When an O atom (neighbours Ga at 1.83 Å (which has 4 O), In at 2.10 Å (3 O), In at 2.23 Å (6 O); 4.22 Å from the defect) at an O vacancy holding one H (charge 0; as H on metal; the missing O was bonded to 2 In and 1 Zn; nearest metals Zn at 1.9 Å, In at 2.2 Å, In at 2.2 Å, In at 3.2 Å and Zn at 3.2 Å) in InGaZnO4 (amorphous, low density, 5.53 g/cm³) is calculated with HSE06 on r²SCAN geometries (remark: not checked against measurements; a learned potential made the glass; it may ionize in a larger cell; this form is never the stable one in HSE06), the isotropic hyperfine interaction constant of the ¹⁷O nucleus is -82.0 MHz, the smallest-magnitude principal value of the ¹⁷O hyperfine tensor is -70.0 MHz, the oxygen-17 principal hyperfine parameter A of intermediate magnitude is -70.0 MHz and the oxygen-17 principal hyperfine parameter A of largest magnitude is -106 MHz.
We ran LAK on r²SCAN geometries on an O atom (neighbours Ga at 1.80 Å (which has 3 O), Ga at 1.89 Å (4 O), Zn at 2.13 Å (4 O); 2.6 Å from the defect) at an O vacancy (charge +1; the missing O was bonded to 1 Ga and 3 Zn; nearest metals Ga at 1.8 Å, Zn at 1.9 Å, Zn at 2.1 Å, Zn at 2.6 Å and Ga at 3.1 Å) in a-In–Ga–Zn–O with cation ratio In:Ga:Zn = 1:3:6 (remark: not checked against measurements; a learned potential made the glass; this form is never the stable one in HSE06) and found that its isotropic hyperfine interaction constant of the ¹⁷O nucleus is -98.0 MHz, its smallest-magnitude principal value of the ¹⁷O hyperfine tensor is -83.0 MHz, its oxygen-17 principal hyperfine parameter A of intermediate magnitude is -83.0 MHz and its oxygen-17 principal hyperfine parameter A of largest magnitude is -128 MHz.
We ran HSE06 on r²SCAN geometries on an O atom (neighbours Ga at 1.84 Å (which has 3 O), Zn at 2.07 Å (5 O), In at 2.21 Å (5 O), In at 2.56 Å (5 O); 2.49 Å from the defect) at an O vacancy holding one H (charge 0; as H on metal; the missing O was bonded to 3 In and 1 Ga; nearest metals In at 2.2 Å, Ga at 2.5 Å, In at 2.7 Å, In at 2.9 Å and Zn at 3.4 Å) in amorphous In-Ga-Zn oxide (In:Ga:Zn = 5:1:6) (remark: not checked against measurements; a learned potential made the glass; it may ionize in a larger cell; this form is never the stable one in HSE06) and found that its isotropic hyperfine interaction constant of the ¹⁷O nucleus is -45.4 MHz, its smallest-magnitude principal value of the ¹⁷O hyperfine tensor is -33.9 MHz, its oxygen-17 principal hyperfine parameter A of intermediate magnitude is -34.4 MHz and its oxygen-17 principal hyperfine parameter A of largest magnitude is -67.9 MHz.
When an O atom (neighbours Ga at 1.88 Å (which has 4 O), Ga at 1.94 Å (4 O), Ga at 2.15 Å (5 O); 2.92 Å from the defect) at an O vacancy (charge +1; the missing O was bonded to 3 In and 1 Ga; nearest metals Ga at 1.9 Å, In at 2.3 Å, In at 2.6 Å, In at 2.6 Å and Ga at 3.2 Å) in a-In–Ga–Zn–O with cation ratio In:Ga:Zn = 1:4:1 is calculated with HSE06 on r²SCAN geometries (remark: not checked against measurements; a learned potential made the glass; this form is never the stable one in HSE06), the isotropic hyperfine interaction constant of the ¹⁷O nucleus is -61.6 MHz, the smallest-magnitude principal value of the ¹⁷O hyperfine tensor is -51.7 MHz, the oxygen-17 principal hyperfine parameter A of intermediate magnitude is -51.9 MHz and the oxygen-17 principal hyperfine parameter A of largest magnitude is -81.2 MHz.
When an O atom (neighbours Ga at 1.90 Å (which has 4 O), Ga at 1.91 Å (5 O), Ga at 1.95 Å (4 O); 2.4 Å from the defect) at interstitial H (charge 0; as H on metal; nearest metals Ga at 1.8 Å, Ga at 1.9 Å, Ga at 2.4 Å, Ga at 2.9 Å and Ga at 3.0 Å) in amorphous Ga2O3 is calculated with r2SCAN (remark: a learned potential made the glass; the structure isn't a minimum in HSE06; this form is never the stable one in HSE06), the isotropic hyperfine interaction constant of the ¹⁷O nucleus is -58.9 MHz, the smallest-magnitude principal value of the ¹⁷O hyperfine tensor is -46.1 MHz, the oxygen-17 principal hyperfine parameter A of intermediate magnitude is -46.4 MHz and the oxygen-17 principal hyperfine parameter A of largest magnitude is -84.1 MHz.
We ran r2SCAN on an O atom (neighbours Ga at 1.83 Å (which has 3 O), Ga at 1.84 Å (4 O), Zn at 2.00 Å (4 O); 3.09 Å from the defect) at an O vacancy (charge +1; the missing O was bonded to 2 Ga and 1 Zn; nearest metals Ga at 1.8 Å, Ga at 1.9 Å, Zn at 2.6 Å, Ga at 3.5 Å and Ga at 3.8 Å) in amorphous Ga-Zn mixed oxide with a molar Ga-to-Zn ratio of 1:1 (remark: not checked against measurements; a learned potential made the glass; this form is never the stable one in HSE06) and found that its isotropic hyperfine interaction constant of the ¹⁷O nucleus is -27.2 MHz, its smallest-magnitude principal value of the ¹⁷O hyperfine tensor is -18.4 MHz, its oxygen-17 principal hyperfine parameter A of intermediate magnitude is -18.7 MHz and its oxygen-17 principal hyperfine parameter A of largest magnitude is -44.6 MHz.
When an O atom (neighbours Ga at 1.95 Å (which has 4 O), Zn at 2.01 Å (4 O), Zn at 2.11 Å (4 O), In at 2.21 Å (6 O); 2.56 Å from the defect) at interstitial H (charge 0; as H on metal; nearest metals Zn at 1.6 Å, Ga at 2.5 Å, Zn at 2.8 Å, Ga at 3.0 Å and In at 3.2 Å) in a-In–Ga–Zn–O with cation ratio In:Ga:Zn = 1:3:2 is calculated with HSE06 on r²SCAN geometries (remark: a learned potential made the glass; the structure isn't a minimum in HSE06; this form is never the stable one in HSE06), the isotropic hyperfine interaction constant of the ¹⁷O nucleus is -51.0 MHz, the smallest-magnitude principal value of the ¹⁷O hyperfine tensor is -27.0 MHz, the oxygen-17 principal hyperfine parameter A of intermediate magnitude is -27.0 MHz and the oxygen-17 principal hyperfine parameter A of largest magnitude is -99.0 MHz.
We ran HSE06 on r²SCAN geometries on an O atom (neighbours Ga at 1.84 Å (which has 3 O), Zn at 1.95 Å (4 O), Zn at 1.96 Å (4 O); 2.88 Å from the defect) at an O vacancy (charge +1; the missing O was bonded to 1 Ga and 2 Zn; nearest metals Ga at 1.8 Å, Zn at 2.0 Å, Zn at 2.7 Å, Zn at 2.8 Å and Zn at 2.8 Å) in amorphous Ga-Zn mixed oxide with a molar Ga-to-Zn ratio of 1:5 (remark: not checked against measurements; a learned potential made the glass; this form is never the stable one in HSE06) and found that its isotropic hyperfine interaction constant of the ¹⁷O nucleus is -40.9 MHz, its smallest-magnitude principal value of the ¹⁷O hyperfine tensor is -26.7 MHz, its oxygen-17 principal hyperfine parameter A of intermediate magnitude is -27.3 MHz and its oxygen-17 principal hyperfine parameter A of largest magnitude is -68.5 MHz.
When an O atom (neighbours Ga at 1.86 Å (which has 4 O), Ga at 1.93 Å (4 O), Zn at 2.11 Å (4 O); 2.71 Å from the defect) at an O vacancy (charge +1; the missing O was bonded to 3 Ga; nearest metals Ga at 1.9 Å, Ga at 2.1 Å, Ga at 2.2 Å, Zn at 2.9 Å and Ga at 3.0 Å) in amorphous Ga-Zn mixed oxide with a molar Ga-to-Zn ratio of 5:1 is calculated with HSE06 on r²SCAN geometries (remark: not checked against measurements; a learned potential made the glass; it may ionize in a larger cell; this form is never the stable one in HSE06), the isotropic hyperfine interaction constant of the ¹⁷O nucleus is -146 MHz, the smallest-magnitude principal value of the ¹⁷O hyperfine tensor is -137 MHz, the oxygen-17 principal hyperfine parameter A of intermediate magnitude is -137 MHz and the oxygen-17 principal hyperfine parameter A of largest magnitude is -164 MHz.
When an O atom (neighbours Ga at 1.87 Å (which has 4 O), Ga at 1.88 Å (4 O), Ga at 1.99 Å (4 O); 2.62 Å from the defect) at an O vacancy (charge +1; the missing O was bonded to 1 Ga and 2 Zn; nearest metals Ga at 1.8 Å, Zn at 2.1 Å, Zn at 2.3 Å, Zn at 3.2 Å and Ga at 3.4 Å) in amorphous Ga-Zn mixed oxide with a molar Ga-to-Zn ratio of 1:2 is calculated with r2SCAN (remark: not checked against measurements; a learned potential made the glass; it may ionize in a larger cell; this form is never the stable one in HSE06), the isotropic hyperfine interaction constant of the ¹⁷O nucleus is -115 MHz, the smallest-magnitude principal value of the ¹⁷O hyperfine tensor is -105 MHz, the oxygen-17 principal hyperfine parameter A of intermediate magnitude is -106 MHz and the oxygen-17 principal hyperfine parameter A of largest magnitude is -133 MHz.